Simulation summary

Compound; Space group; Case; Theory; Remark; Result
Ba3BiO; #221; point defect Ge(Bi), 1 in 8; r2SCAN; doubtful; energy of substitution 0.90 eV
CaPdPtGe2; #129; -; PBEsol; -; bulk elastic modulus 114 GPa
TiIr2RhAl4; #166; point defect Ge(Al) (8-fold site), 1 in 16; r2SCAN; not the ground state; "density of states within about 0.4 eV of the Fermi energy 0.442 states/eV per atom; spin polarisation in the vicinity of the Fermi level 17.95 %; M_tot per cell 2.907 μB; largest local spin magnetic moment μ_spin 0.656 μB"
Ti3Pd5; #123; -; OFR2; -; density of states within about 0.4 eV of the Fermi energy 0.733 states/eV per atom
In2AlGaSe3Te; Pm; -; AK13; -; harmonic average of the effective mass of holes over crystal directions 0.547 m0
Pb2CdI6; #162; 2D sheet, 1 layer; r2SCAN+D3(BJ); -; CBM depth below vacuum 3.64 eV
BaZrNb2O8; P-3m1; -; r2SCAN+D3(BJ)-ATM; -; harmonic average of the effective mass of holes over crystal directions 2.941 m0
Ta2MnRu; #123; (110) surface, 6.5 Å film; PBEsol; -; net magnetization 0.00 μB per atom
Y10In3Sn3; P-62m; Zn substituting for Sn, 1 in 6; LDA; -; density of states within about 0.4 eV of the Fermi energy 0.991 states/eV per atom
Ag2TlInS4; I-4; -; PBEsol; -; atomic volume 24.4 Å^3/atom
Ba6AgN; #148; neutral point defect V(Ag), 32-atom cell, from the pure elements; r2SCAN+SOC; doubtful: it includes the strain energy of another functional's geometry; E_form 0.36 eV
HfZrNi4; #216; neutral point defect V(Ni), 24-atom cell, from the pure elements; PBEsol; -; E_form 2.64 eV
Hf6TiC7; #166; neutral point defect C(i), 42-atom cell; optB88-vdW; -; density of states within about 0.4 eV of the Fermi energy 0.166 states/eV per atom
NaHF2 (sodium hydrogen fluoride); #58; -; SCAN+rVV10; -; "calculated widest band gap in the vicinity of the Fermi level 7.984 eV; calculated HOMO-LUMO gap 7.984 eV"
Y3Ag2Al; #164; neutral point defect V(Ag), 36-atom cell, from the pure elements; MS-B86bl; doubtful: it includes the strain energy of another functional's geometry; E_form 1.28 eV
MgZr2Ti; P4/mmm; (110) surface, 4.3 Å film; MACE-MPA-0 (machine-learned potential); -; surface formation energy 1.26 J/m²